First-principles data

rev-vdW-DF2 gives TiMo (I4/mmm) (on the lattice of TiNb) a density of states within about 0.2 eV of the Fermi level of 1.508 states/eV per atom. SOGGA predicts that Ta3ZrC4 (Pmmm) has a density of states within about 0.2 eV of the Fermi level of 0.320 states/eV per atom.